Task: estimate the HSE result for a neutral Sn vacancy (V_Sn) (6-fold site) in a sheet of S3 Sn2 (cell size N_atoms = 30).
Answer: calculated widest gap near the Fermi level 2.118 eV and calculated gap between filled and empty levels 2.118 eV

Task: estimate the GGA-PBEsol result for Ni incorporated on the Al sublattice (Ni_Al) in Al1 Ba1 Ca1 Cu1 in R3m (1-in-7 replacement).
Answer: substitution energy 0.28 eV

Task: estimate the LAK result for a neutral Nb-on-W antisite in NbWMo6 in P4/mmm (32-atom cell).
Answer: density of states within about 0.4 eV of the Fermi level 0.446 states/eV per atom

Task: estimate the GGA-PBEsol result for Lu incorporated on the Y sublattice (Lu_Y) in Mg3 Rh2 Y3 Zn1 in P31m (1-in-9 replacement).
Answer: substitution energy 0.07 eV